CuSTeY (R-3m) / PBEsol / formation energy -1.14 eV per atom
CuO6V2 (P-1) / TASK / magnetization M 0.11 Bohr magnetons per atom
C3Ti2V2 (R3m) / PBEsol / atomic volume 10.4 Å^3/atom
AlBInP3 (Imm2) / r2SCAN / effective mass of electrons 0.40 mₑ